Computed values

Q: What does DFT-LDA give for Sc₂AlN₃ (scandium aluminum nitride) [I4/mmm]?
A: The average volume per atom is 10 A^3/atom.

Task: estimate the GGA-PBEsol result for the (110) facet of NbAlC (niobium aluminum carbide) [P4/nmm] (11.1-Å-thick slab).
Answer: γ_surf 1.4 J/m2

Task: estimate the r²SCAN result for the (001) facet of ZrPdGe (zirconium palladium germanide) [Pnma] (11.5-Å-thick slab).
Answer: γ_surf 2.2 J/m2

Q: What does optB88-vdW give for Cd₆S₅Se [C222] (remark: doubtful: it includes the strain energy of another functional's geometry)?
A: The E_form is -0.7 eV per atom.